{"compound": "GaGeSb", "space_group": "P-3m1", "method": "DFT (PBEsol)", "electronic density of states near the Fermi level (within about 0.4 eV) [states/eV per atom]": 0.100}
{"compound": "TaNbN", "space_group": "P-3m1", "system": "substitutional Zr impurity at the Nb site (Zr_Nb), 1/8 substitution", "method": "HSE06 hybrid DFT", "electronic density of states near the Fermi level (within about 0.4 eV) [states/eV per atom]": 0.334}
{"compound": "Ba2NiAuAs2", "space_group": "P-6m2", "method": "DFT (PBEsol)", "electronic density of states near the Fermi level (within about 0.4 eV) [states/eV per atom]": 0.540}
{"compound": "Nb4Sn3", "space_group": "I4/mmm", "system": "neutral missing Sn atom (V_Sn) (14-fold site), 35 atoms/cell", "method": "HSE06 hybrid DFT", "electronic density of states near the Fermi level (within about 0.4 eV) [states/eV per atom]": 0.495}
{"compound": "NbCoB2", "space_group": "Pnma", "system": "substitutional Rh impurity at the Co site (Rh_Co), 1/8 substitution", "method": "DFT (PBEsol)", "electronic density of states near the Fermi level (within about 0.4 eV) [states/eV per atom]": 0.535}
{"compound": "hcp Ru", "system": "biaxially strained by +1.6% in the (0001) plane", "method": "DFT (PBEsol)", "electronic density of states near the Fermi level (within about 0.4 eV) [states/eV per atom]": 0.817}
{"compound": "V2WB6", "space_group": "P6/mmm", "system": "neutral missing B atom (Va_B), 27 atoms/cell", "method": "DFT (PBEsol)", "electronic density of states near the Fermi level (within about 0.4 eV) [states/eV per atom]": 0.388}
{"compound": "Sn4Te5", "space_group": "P-3m1", "system": "substitutional S impurity at the Te site (S_Te) (site 1 of 3), S doping level: 5%", "method": "v2-sregTM", "electronic density of states near the Fermi level (within about 0.4 eV) [states/eV per atom]": 0.466}